Computed values

| compound | space group | theory | formation energy referenced to the P-4m2 phases of InGa3P2Sb2 and InGa3As2Sb2 [meV atom⁻¹] |
|---|---|---|---|
| Ga6In2AsP3Sb4 | Fmm2, no. 42 | GGA-PBEsol | 0.337 |
| Ga3InAsPSb2 | I212121, no. 24 | HSE | 0.052 |
| Ga6In2As3PSb4 | Fmm2, no. 42 | r²SCAN | 0.327 |